Simulation summary

With DFT (PBEsol), we obtain for Be-substituted wurtzite ZnO (33.3% cation-site substitution) (stress-free, one Zn32Be16O48 SQS, homogeneous ferroelectric reversal along the path through the layered-hexagonal nonpolar reference) (remark: not checked against measurements) a polarisation switching barrier of 207.3 meV per formula unit, an energy difference between the reversed and initial states at fixed dopant positions of -0.9 meV per formula unit and a Ps = ΔP/2 along the c axis of 95.9 μC cm⁻².
Calculations on the reaction cyclo[CCCHCHCH]* → CHCHCCCH* on Co/Si-terminated CoSi(100) precovered with 16.2 Si per nm² (periodic surface cell of 1.17 square nanometres) with harmonic transition-state theory on optB88-vdW//rev-vdW-DF2 (remark: the same calculation in rev-vdW-DF2 missed its lab check on clean surfaces' barriers; the surface itself rearranges; the layer rearranges into a lower form than its reference; the barrier may be far too high, as the path may not begin at the reactant's lowest pose; the layer is metastable) yield a log10 of the forward rate constant in s⁻¹ at 200 °C of -16.6, a log10 of the forward rate constant in s⁻¹ at 300 °C of -11.5 and a log10 of the forward rate constant in s⁻¹ at 400 °C of -7.9.
Calculations on an In atom (bonded to 5 O; 3.31 Å from the defect) at an O vacancy holding one H (charge -1; as H on metal; the missing O was bonded to 3 In and 1 Zn; nearest metals Ga at 1.7 Å, In at 1.7 Å, In at 2.5 Å, In at 2.9 Å and Zn at 3.2 Å) in amorphous InGaZnO_x (In/Ga/Zn molar ratio 4/1/1) with DFT (r2SCAN) (remark: such values missed their lab check, which had only other elements; a learned potential made the glass; metals trap two of the electrons, and in HSE06 such forms are almost never as stable as charge +1; the sign means little, as η is near 1) yield a ¹¹⁵In nuclear quadrupole coupling constant (C_Q) of 67 MHz and an electric field gradient asymmetry parameter of 0.99.
With r2SCAN ΔSCF on r2SCAN+rVV10 geometries, we obtain for a Si atom (in SiH3; bonded to 3 H, and to 2 Ni and Si of the surface) of reacted SiH4 (split into SiH3 (on Ni and Si) and H (on Si)) on clean NiSi(010) slab (Miller indices referred to the Pnma cell with b shortest) (at a coverage of 0.89/nm²) (remark: not checked against measurements; the thin slab distorts; the surface is metastable, as it has a lower form; other products may be lower) a XPS chemical shift of Si 2p3/2 vs. Si bonded to 4 H in SiH4(g) (adsorbate-free surface work function added) of -2.24 eV, an initial-state Si 2p3/2 CLS vs Si bonded to 4 H in SiH4(g), after adding Φ of the adsorbate-free surface of 1.42 eV and a core-hole screening part of ΔEB(Si 2p3/2) relative to Si coordinated by 4 H in SiH4(g), with the adsorbate-free work function Φ added of -3.66 eV.
Calculations on SO2 adsorbate on the (101) surface of α-cristobalite SiO2 bearing 2.4 Me3SiO– and 2.4 OH groups per nm² (coverage 0.61 per nm², reacted: CH3SO2 (with CH3 from the surface, on Si)) with r2SCAN+rVV10 (remark: not checked against measurements; one of several forms of this termination; other products may be lower) yield a reactive adsorption energy from the gas (negative if exothermic) of -1.30 eV.
With rev-vdW-DF2, we obtain for subsurface oxygen occupying an interstitial position in Al(111) (areal oxygen concentration 2.0 nm⁻², lowest-energy configuration with the atom 2.15–4.3 Å below the surface) (remark: this method missed its lab check on pure metals) an O incorporation energy referenced to gaseous H2O minus H2 (negative means exothermic) of -1.38 eV and a ΔE vs. O(ads) of 0.67 eV.
Calculations on the reaction MoCl5 → MoCl4* + Cl* at a full inhibitor layer of 3-hexyne (bound by hexyne + H* → C6H11*; 2.7 per nm²), less one molecule per cell, on amorphous TiO2 with 4.1 OH per nm² (1.46 nm² cell) with optB88-vdW//r2SCAN+rVV10 (remark: not checked against measurements; an unconfirmed saddle; one patch of a glass that a learned potential made) yield an ETS relative to the separated reactants of -1.15 eV, an energy barrier with respect to the adsorbed state of 0.22 eV and an inhibitor-induced shift in transition-state energy (inhibited minus uninhibited surface, each at its best site) of 0.15 eV.
With PBEsol ΔSCF on HSE06 geometries, we obtain for an Al atom (bonded to 5 O at 1.82 to 1.97 Å; 1.6 Å from the defect's centre; 0.1 Å into the amorphous ZrO2 from the interface) at an O vacancy (charge +1; spin moment 1 μB; 1.7 Å into the amorphous ZrO2 from the interface) in a stack of a-ZrO2-coated a-Al2O3 (remark: atoms' shifts narrowly missed their lab check; one small model of the interface; the mean of any spin-split line; includes a wider rearrangement of the stack; the carrier is trapped on other atoms nearby; the frozen core made Al's shifts 12% off in test molecules) an Al 2p core-level shift relative to the same atom in the defect-free structure of -0.11 eV.